## CsCr2F6 (space group Pnma)
r2SCAN+U results
formation energy: -3.00 eV atom⁻¹